DFT results

V_O with added Cl near the a-HfO$_{2}$/a-SiO$_{2}$ interface, 5.5 Å deep in a-HfO$_{2}$, measured from interface 1 | TASK (remark: one site in one model; includes a wider rearrangement of the stack; its depth differs with its charge; the same calculation in HSE06 missed its lab check) | E$_{t}$ − E$_{v}$ (0/-1), a-HfO$_{2}$ 4.24 eV
an O vacancy near the interface of amorphous HfO2 on amorphous Al2O3, 0.9 Å into the amorphous HfO2 from interface 1 | HSE06 (remark: one site in one model; a metastable level; the defect moves or rebonds away from this site; a nearby site is lower; a lower state of another sort isn't counted; a lower structure may be missing; this method missed its lab check) | E$_{t}$ − E$_{v}$ (+2/+1), a-HfO$_{2}$ 4.93 eV